First-principles data

At the PBEsol on HSE06 geometries level, C on N's site next to O on N's site in BN (F-43m) (charge +1, spin 1/2, about C1 symmetry, nucleus: N with 4 B at 1.54 to 1.59 Å, 2.6 Å from the atom with the most spin) shows an isotropic ¹⁴N hyperfine coupling a of 2.89 MHz, an axial ¹⁴N hyperfine coupling b (A∥ = a + 2b) of 2.98 MHz, a quadrupole coupling eQVzz/h of ¹⁴N of 0.42 MHz and a net spin on the atom (in its Voronoi cell) of 0.046 electrons. According to PBEsol on HSE06 geometries, Mn on Ga's site next to Si on Ga's site in wurtzite GaN (P63mc) (charge 0, spin 5/2, about Cs symmetry, nucleus: N with 3 Ga at 1.90 to 1.91 Å and 1 Mn at 2.07 Å, 2.07 Å from the atom with the most spin, mean of 2 alike) has an isotropic ¹⁴N hyperfine coupling a of 1.24 MHz, an axial ¹⁴N hyperfine coupling b (A∥ = a + 2b) of 0.42 MHz, a quadrupole coupling eQVzz/h of ¹⁴N of -1.34 MHz and a net spin on the atom (in its Voronoi cell) of 0.095 electrons. According to PBEsol on HSE06 geometries, a complex of hydrogen in an interstitial position and a lithium atom occupying an aluminum lattice site in wurtzite aluminum nitride (P6₃mc) (charge +1, spin 1, about Cs symmetry, nucleus: N with 4 Al at 1.88 to 1.90 Å, 2.92 Å from the atom with the most spin, mean of 2 alike) (remark: the ground state is unsure) has an isotropic ¹⁴N hyperfine coupling a of 0.62 MHz, an axial ¹⁴N hyperfine coupling b (A∥ = a + 2b) of 1.30 MHz, a quadrupole coupling eQVzz/h of ¹⁴N of 0.19 MHz and a net spin on the atom (in its Voronoi cell) of 0.049 electrons. According to PBEsol on HSE06 geometries, an osmium atom occupying a silicon lattice site in β-silicon nitride (P6₃/m) (charge +1, spin 1/2, about Cs symmetry, nucleus: N with 2 Si at 1.73 to 1.75 Å and 1 Os at 1.88 Å, 1.88 Å from the atom with the most spin, mean of 2 alike) has an isotropic ¹⁴N hyperfine coupling a of 2.12 MHz, an axial ¹⁴N hyperfine coupling b (A∥ = a + 2b) of 8.10 MHz and a net spin on the atom (in its Voronoi cell) of 0.159 electrons.